DFT results

crystal, space group, case, method, remark, result
tantalum(V) oxide (Ta₂O₅), Cmmm, "Taᵢ⁰ center, 28-atom host supercell, Ta-rich regime", MACE-MPA-0 (machine-learned potential), -, defect formation enthalpy ΔHf 3.57 eV
NiTa₂F₁₂, P1̄, "two-dimensional crystal, 1-layer slab", LDA+U, -, VBM depth below vacuum 9.22 eV
TiGa₆AlAs₈, P1, close dopant pair, DFT-HSE06, -, computed widest gap in the density of states around EF 0.870 eV; computed occupied-unoccupied gap 0.870 eV; total spin magnetic moment of the cell 2 μB; maximum local spin moment 0.900 μB
Fe2Rh8Zn2Sn3Pb, I4/mmm, -, MACE-MPA-0 (machine-learned potential), -, isotropic aggregate VS 1.964 km/s; θD^el 264.8 K
Pt₃Au₂, R3̄m, "(0001) surface, d_slab = 11.6 Å", TASK, -, vacuum work function 5.76 eV
Ni2AuIn, Fm-3m, -, TPSS, -, reflectance R at λ = 589 nm 46.34 %; RI at 589 nm 2.266; imaginary refractive index (589 nm) 2.495; RI at 193 nm 1.365; imaginary refractive index (193 nm) 2.022
Y2PdGa, P4/mmm, "(110) surface, 7.4 Å film", WC, doubtful: it includes the strain energy of another functional's geometry, surface energy σ 1.21 J m⁻²
SnGe₂Si₅, P1, "B_Si center (site 4 of 5), 1 out of 30", DFT (LDA), -, computed occupied-unoccupied gap 0.000 eV
MnCoGa2, I4/mmm, "neutral Mn-on-Ga antisite, 32-atom cell, from the pure elements", DFT-r2SCAN, doubtful: it relaxed to a cell whose proportions differ from the given one's by over 8%, defect formation enthalpy ΔHf 0.17 eV
Zr₄InC₂S, P6̄m2, "(112̄0) surface, d_slab = 8.4 Å", r²SCAN+D3(BJ), -, vacuum work function 3.06 eV
Co3Pt2Ni4, -, "(100) film, about 11 Å thick (on the ordered crystal's own axes), with Fe for the outermost Ni", DFT-r2SCAN, -, vacuum work function 4.55 eV
Al₅PSbAs₃, Cm, -, WC, -, formation energy from the elements -0.42 eV atom⁻¹
Cd₂Zn₂Se₃Te, Cm, "As_Se center (site 1 of 6), 1 out of 12", DFT (LDA), doubtful: it includes the strain energy of another functional's geometry, energy of substitution 1.75 eV
ScAlInTe₄, Imma, -, BEEF-vdW, doubtful: it includes the strain energy of another functional's geometry, mixing enthalpy with respect to Imma ScIn₂Te₄ and Imma ScAl₂Te₄ -0.322 meV per atom
ScHf₂Rh₄Zn, R3̄m, "Cd_Zn center, 1 out of 4", r²SCAN+D3(BJ)-ATM, -, energy of substitution 0.48 eV
Al8PAs5Sb2, Cm, "neutral Al vacancy (site 5 of 8), 32-atom cell", DFT-HSE06, "doubtful: the cells may be in different spin or electronic states, so their differences needn't come from the stated change", computed widest gap in the density of states around EF 0.572 eV; total spin magnetic moment of the cell 0.000 μB; maximum local spin moment 0.000 μB